DFT results

ZrF₄ in amorphous form, reaction Zr(OCH3)* + F* + Si(CH3)3(OCH3)(g) → Zr(OCH3)2* + SiF(CH3)3(g) at a top Zr atom (originally bonded to 6 F), 1.39 nm^2 surface supercell by HSE06-D3(BJ)//r2SCAN+rVV10 (remark: not checked against measurements; one site of one small amorphous model) => ΔE_uptake of the ligand -0.39 eV